- gaseous Ir(hfac)⁻, doublet, anion of: (hexafluoroacetylacetonato)iridium: B2GP-PLYP-D3(BJ)//ωB97X-D3(BJ) electronic energy of the quartet relative to the doublet 0.36 eV
- ZnEt2 adsorbed on Ru(0001), with a quarter layer of O in hcp hollows (2×2), molecular adsorbate, areal density 0.57 nm⁻²: r2SCAN+rVV10 (remark: at best metastable, as a reacted form is lower in r2SCAN+rVV10) net Bader charge on the adsorbate 0.13 e, work function change on adsorption -0.43 eV
- dissociative ionization of gas-phase Mg(CF$_{3}$)Cl by electron impact to give Mg(CF$_{3}$)⁺ + Cl + 2e⁻: PBE0-D3(BJ)//ωB97X-D3(BJ) (remark: not checked against measurements) thermochemical threshold energy at 0 K 12.16 eV
- Mo (110), bare, phenylphosphonic acid adsorbed, supercell area 1.12 nm², p$_{gas}$ = 10 Pa: transition-state theory on optB88-vdW//r2SCAN+rVV10 (remark: not checked against measurements) log10 of the equilibrium fractional coverage by the intact molecule, ignoring reactions (250 °C) 0.0
- dissociation of adsorbed BF$_{3}$ into adsorbed BF$_{2}$ and F on Rh(211): RPBE//rev-vdW-DF2 (remark: not checked against measurements) reaction energy (each species adsorbed separately) 0.59 eV
- HfCp2Me2 adsorbed on Si(100)-(2×1), with one H on each dimer atom, molecular adsorbate, areal density 0.85 nm⁻²: ωB97M-V//r2SCAN+rVV10 (remark: not checked against measurements) adsorption energy (negative if bound) -0.68 eV
- aluminum nitride in P6$_{3}$mc, No. 186, B4 structure, compression ∥ [0001], uniaxial stress state: DFT-PBEsol (remark: not checked against measurements) ideal compressive strength (first peak of the true stress) 15.4 GPa, engineering compressive strain at the peak stress 8 %
- gaseous [ZnBr2]2: PBE0-D3(BJ) dipole moment 0.01 D, HOMO energy -8.28 eV, calculated HOMO-LUMO gap 6.31 eV, zero-point energy 10.7 kJ/mol, standard entropy at 298 K 454 J/(mol K), harmonic wavenumber of the strongest infrared band 327 cm-1
- alpha-quartz silica, defect pair of a substitutional C impurity at the O site and a substitutional C impurity at the O site (C$_\text{O}$–C$_\text{O}$), charge +1, spin 1/2, about C1 symmetry, nucleus: Si with 3 O at 1.60 to 1.61 Å and 1 C at 1.87 Å, 1.87 Å from the atom with the most spin: hybrid DFT (HSE06) (remark: this charge is never the stable one; the isotropic part lacks core polarization) principal ²⁹Si hyperfine value (smallest in size) -32.8 MHz, principal ²⁹Si hyperfine value (middle in size) -33.5 MHz, principal ²⁹Si hyperfine value (largest in size) -48.6 MHz
- polar o-Hf$_{0.5}$Zr$_{0.5}$O$_{2}$ with 6.25% of the cations replaced by Gd and 1.56% of the O sites left vacant as compensation, Hf$_{15}$Zr$_{15}$Gd$_{2}$O$_{63}$ SQS (one configuration), (001) film, in-plane strain +1% biaxial, single domain, long axis labelled 1, polarization axis labelled 3 with its sense taken from the fluorite parent: r2SCAN+rVV10 (remark: not checked against measurements) elastic constant C11 324 GPa, elastic constant C22 370 GPa, elastic constant C33 357 GPa, elastic constant C23 116 GPa, elastic constant C13 98 GPa, elastic constant C12 118 GPa
- a-HfO$_{2}$ with 6.7 F/nm², reaction aniline → NHPh* + H* (by N-H scission), supercell area 1.19 nm², p$_{gas}$ = 10 Pa: transition-state theory on optB88-vdW//r2SCAN+rVV10 (remark: r2SCAN+rVV10 missed its lab check on sticking probabilities; includes a rearrangement of the surface; one patch of a glass that a learned potential made; the product can fall back, so it assumes a further step that takes 1 s; the slab has a lower form; with estimated vibrations) log10 of the net rate per site in s⁻¹, ignoring competing reactions (150 °C) -13.7, log10 of the net rate per site in s⁻¹, ignoring competing reactions (250 °C) -11.5, log10 of the net rate per site in s⁻¹, ignoring competing reactions (350 °C) -11.6, log10 of the net rate per site in s⁻¹, ignoring competing reactions (450 °C) -11.9
- the gas-phase dissociation SiH3(SiMe3) → SiH2(SiMe3) + H: B2GP-PLYP-D3(BJ)//ωB97X-D3(BJ) (remark: not checked against measurements) bond dissociation energy at 0 K 3.66 eV
- the gas-phase dissociation AlMe(OEt) → AlMe + OEt: CCSD(T)//ωB97X-D3(BJ) (remark: not checked against measurements; a structure keeps a stray imaginary mode) bond dissociation energy at 0 K 3.37 eV
- gaseous Ru(cyclo[C(CHCH3)CHCHCHCH])(EtCp): ωB97M-V//ωB97X-D3(BJ) ground-state spin multiplicity 2
- pristine NiAl(110), surface Al atom (bonded to 6 Ni and 4 Al, and to N of the adsorbate; 0.1 Å above the adsorbate-free surface's top heavy atom) beside intact adsorbed NH2, surface concentration Γ = 1.08 nm⁻²: RPBE ΔSCF on r2SCAN+rVV10 geometries (remark: its lab check passed, but had no case like this) core-level Al 2p3/2 binding-energy shift (relative to the substrate's own line) 0.24 eV
- N_O in amorphous In-Zn oxide (In:Zn = 1:1), O site with bonds to Zn (1.87, 1.95 Å) and In (2.03 Å) before defect formation, ε$_{F}$ at the CBM, μ = ½E(N$_{2}$) and ½E(O$_{2}$): DD-PBE0 (remark: a learned potential made the glass; not checked against measurements, and a related check on crystals missed; one site in one model) formation energy (charge +1) 5.26 eV, formation energy (charge -1) 3.86 eV